Simulation summary

HfMnAs2O8 (I-4m2), neutral V(As) defect (site 1 of 2), 36-atom cell; DFT (PBEsol) (remark: not the ground state); calculated gap between filled and empty levels 0.000 eV